ordered Mg0.25Cd0.25Zn0.5O (P3m1), +0.75% biaxial strain in the (0001) plane; DFT-r2SCAN; out-of-plane strain ε⊥ for the (0001) orientation: -0.730 %
Ti2O3 (R-3c), on the lattice of V2O3; r²SCAN+rVV10; D(E) averaged from about 0.2 eV below to about 0.2 eV above EF: 0.477 states/eV per atom
SbVCl4I4 (Pmmm); PBE+D3(BJ); net magnetic moment μ: 0.09 μB/atom
AlNbO4 (P-4m2); DFT-PBE; unit-cell parameter a: 3.401 Å; c-axis length: 5.209 Å; density: 5.068 g cm⁻³; mean nearest-neighbour distance: 1.908 Å; shortest bond length from Al to its first coordination sphere: 1.910 Å; maximum first-shell Al–neighbour separation r_max: 1.910 Å